Calculated properties

| formula | case | method | remark | result |
|---|---|---|---|---|
| SiO2 glass | one triplet O2 molecule, at the minimum-energy site of one simulation cell, centre 3.03 Å from the closest atom of the guest-free glass, closest contact O···O = 3.00 Å | r2SCAN+rVV10 | not checked against measurements; a learned potential made the glass; the search can miss sites where the gas takes an electron or reacts | E_sol (vs. free gas, < 0 if bound) -0.29 eV; ZPE correction to E_sol 0.02 eV |
| a-Si:H (10% H, H12Si108 cell) | one HF molecule, at the minimum-energy site of one simulation cell, centre 2.43 Å from the closest atom of the guest-free glass, closest contact H···H = 1.60 Å | PBE0-D3(BJ) on r2SCAN+rVV10 geometries | not checked against measurements; a learned potential made the glass; for the intact gas, which may also react with the glass | E_sol (vs. free gas, < 0 if bound) -0.33 eV |